Calculated properties

Formula	System	Method	Remark	net growth per cycle (GPC) of Pt at 100 °C [atoms/nm²]	net growth per cycle (GPC) of Si at 100 °C [atoms/nm²]	net growth per cycle (GPC) of Pt at 200 °C [atoms/nm²]	net growth per cycle (GPC) of Si at 200 °C [atoms/nm²]	net growth per cycle (GPC) of Pt at 300 °C [atoms/nm²]	net growth per cycle (GPC) of Si at 300 °C [atoms/nm²]
thermal PtSi ALD on PtSi(011) (Si termination, b < a < c) with PtCl₂(CO)₂ precursor followed by SiH₄ co-reactant	doses: 10 Pa for 2 s then 100 Pa for 10 s, with 5 s purges	a mean-field microkinetic model on RPBE//rev-vdW-DF2 (worse than guessing on published processes)	this model missed its lab check; growth from the precursor alone may be false; the model has no sink for the precursor's carbon, so any that stays limits growth; some by-products' volatility is assumed; saturation is unsure, as dense layers rebuild the surface; no growth of PtSi; that may be false, as this functional puts deposition too far uphill; not yet steady	0.00	-0.0085	0.00	0.00	0.058	0.058